Calculated properties

| Formula | Symmetry | Case | Theory | Remark | Result |
|---|---|---|---|---|---|
| BaNi2Si | R-3m | - | r²SCAN | - | a 4.035 angstrom; lattice parameter c 16.73 angstrom; density ρ 5.973 g cm⁻³; average nearest-neighbor distance 2.548 angstrom; shortest nearest-neighbor distance 2.355 angstrom |
| HfZr2C3 | I4/mmm | - | r²SCAN | - | a 3.315 angstrom; lattice parameter c 14.06 angstrom |
| MgLa4N | P-1 | - | r²SCAN | - | a 6.481 angstrom; b-axis length 7.117 angstrom; lattice parameter c 8.398 angstrom |
| Ca2Ru2O7 | Imma | Co_{Ru} (site 1 of 2), 1 in 8 | GGA-PBEsol | - | a 7.099 angstrom; b-axis length 9.955 angstrom; lattice parameter c 7.325 angstrom; ⟨d⟩ from the doped site to its 6 NNs 1.880 angstrom; relative change in volume per atom -1.188 % |
| YRh2Ga2 | Cmme | Al_{Ga} (4-fold site), 1 in 12 | r²SCAN | - | a 5.985 angstrom; b-axis length 5.985 angstrom; lattice parameter c 9.900 angstrom; ⟨d⟩ from the doped site to its 4 NNs 2.456 angstrom; relative change in volume per atom -0.047 % |
| NiRhF6 | R-3 | O substituting for F, 4.17% O | HSE | - | a 5.061 angstrom; lattice parameter c 13.49 angstrom; ⟨d⟩ from the doped site to its 2 NNs 1.880 angstrom; relative change in volume per atom -0.377 % |
| D03 Fe3Ga | - | vanadium substituting for gallium, 1 in 8 | r²SCAN | doubtful | a 5.794 angstrom; ⟨d⟩ from the doped site to its 8 NNs 2.457 angstrom; relative change in volume per atom -0.015 % |
| TiFe2Ir | F-43m | Ru_{Ir}, 1 in 8 | r²SCAN | doubtful | a 5.980 angstrom; ⟨d⟩ from the doped site to its 8 NNs 2.575 angstrom; relative change in volume per atom -0.248 % |
| YAlGe | I4/mmm | Ga_{Al}, 1 in 10 | r²SCAN | - | a 4.123 angstrom; lattice parameter c 14.37 angstrom; ⟨d⟩ from the doped site to its 12 NNs 2.950 angstrom; relative change in volume per atom 0.325 % |
| Co2Cu5Al | R-3m | Ni_{Co}, 12.5% Ni | GGA-PBEsol | - | a 2.544 angstrom; lattice parameter c 49.28 angstrom; ⟨d⟩ from the doped site to its 12 NNs 2.521 angstrom; relative change in volume per atom 0.053 % |
| K2GeCl6 | I4/m | - | r²SCAN | - | a 6.877 angstrom; lattice parameter c 9.867 angstrom |
| Al5Si | P31m | - | r²SCAN | doubtful: the k-mesh, or the interpolation on it, may be too coarse | a 4.882 angstrom; lattice parameter c 4.528 angstrom |
| ZrCr2Al4 | I4/mmm | - | r²SCAN | - | a 6.457 angstrom; lattice parameter c 4.996 angstrom |
| Mo3RuN4 | P-6m2 | - | GGA-PBEsol | - | a 2.837 angstrom; lattice parameter c 22.43 angstrom |
| VSnS2Se2 | Pm | Bi_{Sn} (next to 1 S and 5 Se), 12.5% Bi | rVV10 | - | a 6.596 angstrom; b-axis length 3.615 angstrom; lattice parameter c 11.68 angstrom; ⟨d⟩ from the doped site to its 6 NNs 2.879 angstrom; relative change in volume per atom 0.940 % |
| CuHgO2 | C2/m | - | GGA-PBEsol | - | a 6.861 angstrom; b-axis length 2.947 angstrom; lattice parameter c 6.267 angstrom; density ρ 8.973 g cm⁻³; average nearest-neighbor distance 1.945 angstrom; cell angle beta (conventional cell) 120.1 ° |